HfTeH<sub>2</sub> in Pmn2<sub>1</sub> was studied in DFT-r2SCAN, where its volume per atom equals 14 Å³ per atom. ScLiSSe in Cc was studied in TASK (remark: doubtful), where its hole eff. mass (directional harmonic avg.) equals 3.495 m_0. InAl4N3As2 in I-4m2 was studied in DFT-PBEsol, where its θ<sub>D</sub> from elastic constants equals 416.8 K. Within DFT-HSE06, SnAg in P2<sub>1</sub>/m is found to have an enthalpy of formation of 0.1 eV per atom. CdMoN2 in P63mc was studied in RPA@r2SCAN (remark: doubtful: it includes the strain energy of another functional's geometry), where its enthalpy of formation equals -0.1 eV per atom. Within DFT-r2SCAN, Ta<sub>2</sub>GeC in R3m is found to have a lowest ω<sub>opt</sub>(Γ) (< 0 if imaginary) of 149.7 1/cm. CsRbAu2F8 in Imm2 was studied in DSH+SOC, where its theoretical bandgap equals 7.8 eV. In2Al2AsSb3 in P-4m2 was studied in PET-OMAD-S (machine-learned potential), where its enthalpy of formation equals -0.1 eV per atom. Within DFT (LDA), AlGa<sub>5</sub>As<sub>4</sub>Sb<sub>2</sub> in Pmm2 is found to have a volume per atom of 24 Å³ per atom. AgAuNb in Cmme was studied in DFT-r2SCAN, where its lowest ω<sub>opt</sub>(Γ) (< 0 if imaginary) equals 41.10 1/cm. Within PET-OMat-S (machine-learned potential), Cu<sub>7</sub>Si in Fm-3m is found to have an enthalpy of formation of 0.0 eV per atom. Within DFT (LDA), zinc-blende BeSe in F-43m (ε<sub>biax</sub> = +1.6% in the (110) plane) is found to have an energy relative to the unstrained structure of 4.611 meV atom⁻¹ and a mean in-plane stress σ<sub>∥</sub> (positive = tensile) of 2.901 GPa.